Simulation summary

orthorhombic Ru2Ge3
functional: r²SCAN
shear modulus: 105 GPa
Young's modulus: 264 GPa

SrZr2N3 (space group P63mc)
functional: r²SCAN
density: 6.32 g/cm³
energy above competing phases: 74 meV/atom
cohesive energy: 6.22 eV/atom
states at Fermi level: 0.21 per eV per atom

TlTaO3 (space group Pm-3m)
functional: GGA-PBEsol
energy of formation: -2.2 eV per atom

NbGaGe (space group Cmcm)
functional: BEEF-vdW
density: 7.79 g/cm³
energy above competing phases: 23 meV/atom
states at Fermi level: 0.29 per eV per atom

Sc2W3O12 (space group Pbcn), (100) surface
functional: r²SCAN
ionization potential: 8.5 eV

Pt8Al (space group Cmmm), (131) facet
functional: r²SCAN
work function: 5.2 eV

K2CuV2O6(O2) (space group Pc)
functional: r2SCAN+U
net moment: 0.0 μB per atom

CrTi16V7O40 (space group P1)
functional: r2SCAN+U
energy of formation: -3.0 eV per atom

Ba3Sn(PF6)8 (space group Amm2)
functional: HSE06+D3
calculated band gap: 7.5 eV

DyRuSi2 (space group Cmcm)
functional: r²SCAN
remark: 4f moments left out
net moment: 0.0 μB per atom

Ag2ZnSiS4 (space group Pc)
functional: r²SCAN
density-of-states mass of the electrons: 0.23 mₑ
density-of-states mass of the holes: 1.09 mₑ
electrons' least distance to the next band, among the states near their edge: 1.00 eV
electron mass in the lightest direction: 0.21 mₑ
electron mass in the heaviest direction: 0.26 mₑ
distance from the electrons' edge to the other spin's: 0.00 eV

CoGe (cobalt monogermanide) (space group Pnma)
functional: r²SCAN
energy of formation: -0.1 eV per atom

CaZn2WN4 (space group Pbca), C(N) center
functional: r2SCAN, against HSE06's band edges
defect's donor level, below the conduction-band bottom: 2.98 eV
dopant acceptor level above the valence-band top: 1.11 eV
defect's deepest level, from the nearer band edge: 1.11 eV

Cu5V12O30 (space group P-1)
functional: r2SCAN+U
bulk modulus: 106 GPa

NaSr5Mn6O18 (space group P63)
functional: r²SCAN
net moment: 0.0 μB per atom

TlLaGe2O6 (space group C2/c)
functional: r²SCAN
shear modulus: 30 GPa
Young's modulus: 79 GPa

ZnTiMoO6 (space group Pbcn)
functional: HSE06
calculated least direct gap: 3.94 eV
calculated band gap with spin-orbit coupling: 3.94 eV
energy above competing phases: 41 meV/atom

BiCuF8 (space group P21/c)
functional: HSE06+D3
energy of formation: -1.6 eV per atom

Hf3TaSn2B6 (space group P3m1)
functional: r²SCAN
energy of formation: -0.7 eV per atom

LiAlSi2O3N2 (space group P63/mmc)
functional: r²SCAN
net moment: 0.0 μB per atom

Nb2CoOsSn2 (space group I-42d), (111) surface, no spin
functional: GGA-PBEsol
surface energy: 2.0 J/m²

TiGeF6 (space group P213)
functional: r²SCAN
density: 2.92 g/cm³
energy above competing phases: 6 meV/atom
cohesive energy: 4.82 eV/atom

sillenite Bi12ZnO20
functional: r²SCAN
remark: the magnetic order is undecided
net moment: 0.0 μB per atom

CdAl4As4Te (space group I-4)
functional: r2SCAN+rVV10
net moment: 0.0 μB per atom